DFT results

We ran r2SCAN on a (100) film of Zr3Si2 (roughly 11 Å in thickness, outermost Si sites occupied by As) and found that its work function is 3.7 eV. When the (100) facet of Ti8CN3 (Cmmm) (7.0 Å thick film) is calculated with r2SCAN, the work function is 3.5 eV. We ran r2SCAN on a neutral Cu vacancy in L11 NiCu (R-3m) (32-atom cell) and found that its mean outward shift of the defect site's first shell of neighbours is -0.034 Å and its largest shift of a host atom is 0.047 Å. When the (0001) facet of corundum-type In2O3 (4.9 Å thick film) is calculated with PBEsol, the mean distance to the nearest neighbour is 2.024 Å, the distance between the film's outermost nuclei is 3.118 Å and the shortest distance between two atoms is 1.991 Å. When the (100) surface of PdSeS (Pca21) (8.8 Å film) is calculated with PBEsol, the electron affinity is 4.7 eV. When the (010) facet of BiAgO2 (C2/m) (5.3 Å thick film) is calculated with LDA, the electron affinity is 3.8 eV. We ran PBEsol on a (0001) film of Al2O3 (~9 Å thick) and found that its electron affinity is 1.8 eV. We ran r2SCAN on ordered Ge0.2Si0.8 (C2) and found that its calculated band gap is 0.7 eV. Experimentally, Ge0.2Si0.8 (alloy, amorphous) has an optical gap of 1.62 eV (film, hydrogenated (a-Si1-xGex:H), glow discharge). We ran HSE06@PBE on the (100) surface of Ga2AlAsSb2 (Imm2) (8.6 Å film) and found that its calculated smallest direct gap is 1.078 eV. We ran EAM (force field) on AgAu2Pt3 (Amm2) and found that its lowest optical phonon at the zone centre (negative if imaginary) is 52.95 cm⁻¹. When a neutral C vacancy (next to 1 Si) in GeSi3C3Sn (P3m1) (32-atom cell) is calculated with PBE, the density of states within about 0.4 eV of the Fermi level is 0.135 states/eV per atom. When a neutral W-on-Se antisite (site 4 of 4) in WMoSe4 (C2/m) (24-atom cell, from the pure elements) is calculated with revTPSS (remark: doubtful: it includes the strain energy of another functional's geometry), the formation energy is 6.2 eV. We ran HSE06@PBE on a sheet of alpha-PtO2 (P-3m1) (2-layer stack) and found that its calculated smallest direct gap is 3.595 eV. When a sheet of Bi2Te3 (R-3m) (1L nanosheet) is calculated with MACE-MPA-0+D3(BJ) (machine-learned potential), the cleavage energy is 0.5 J/m2. When the (110) facet of RbCl (Pm-3m) (11.0 Å thick film) is calculated with LAK, the ionization energy is 5.9 eV. When the (001) facet of orthorhombic PtSi (11.9 Å thick film) is calculated with RPBE, the calculated band gap is 0.0 eV. Experiment gives bulk PtSi (B31, Pnma) a band gap of 0 eV (a metal, no gap). When ordered TiSe1.5Te0.5 (P3m1) is calculated with LDA, the density of states within about 0.4 eV of the Fermi level is 0.618 states/eV per atom. When the (001) facet of CdSb (Pbca) (17.1 Å thick film) is calculated with PBEsol, the surface energy is 0.3 J/m2. We ran PBEsol on Cd3TeS2 (Cmc21) (remark: doubtful) and found that its mean electronic relative permittivity is 7.285 and its long-wavelength refractive index (mean over directions) is 2.699. We ran r2SCAN on ordered Hf0.6Ti0.4N (C2/m) and found that its density of states within about 0.2 eV of the Fermi level is 0.385 states/eV per atom. We ran PBEsol on Sn4CuAu3 (P-3m1) and found that its volume is 21 Å³/atom. When a sheet of CuSnO2 (P4mm) (2-layer stack) is calculated with PBE+D3(BJ) (remark: doubtful), the work function is 5.0 eV. We ran SevenNet-l3i5 (machine-learned potential) on Si4GeC3 (P1) and found that its volume is 14 Å³/atom. When the (100) facet of Ni4Pd (C2/m) (10.8 Å thick film) is calculated with PBEsol, the density of states within about 0.2 eV of the Fermi level is 1.692 states/eV per atom, the spin polarisation near the Fermi level is -78.01 % and the largest spin moment on one atom is 0.769 μB. We ran PBE on ordered NiSi0.75Ge0.25 (Pm) and found that its mean distance from Ge to its 6 nearest neighbours is 2.416 Å and its mean distance from Si to its 6 nearest neighbours is 2.367 Å. We ran PBEsol on the (101) facet of Fe2KAs2 (I4/mmm) (7.1 Å thick film) and found that its density of states within about 0.2 eV of the Fermi level is 0.787 states/eV per atom, its spin polarisation near the Fermi level is -54.97 % and its largest spin moment on one atom is 2.061 μB. When GaTe (I4/mcm) is calculated with PET-MAD-S 1.6 (machine-learned potential), the formation energy is -0.3 eV/atom. When GaTe (C2/m) is measured, the formation enthalpy is -78 kJ/mol (298 K, calorimetry). When Al6ThLu (P-6m2) is calculated with r2SCAN, the elastic Debye temperature is 353.6 K. We ran LDA on α-SnO (P4/nmm) (remark: doubtful: it includes the strain energy of another functional's geometry) and found that its formation energy is -1.5 eV/atom. Measurements on it find a formation enthalpy of -285.8 kJ/mol (romarchite). When a sheet of Hf3SnS6Se2 is calculated with WC, the electron affinity is 6.1 eV. We ran PBEsol on the (010) facet of Si5C3 (Cm) (8.0 Å thick film) (remark: doubtful: the cells may differ in a second way, such as a distortion that only some of them made, so their differences needn't come from the stated change) and found that its work function is 4.6 eV. When aluminum-site tin (Sn(Al)) (10-fold site) in Al4CuRu (R-3m) (sublattice concentration 1/16) is calculated with PBEsol, the density of states within about 0.4 eV of the Fermi level is 0.386 states/eV per atom.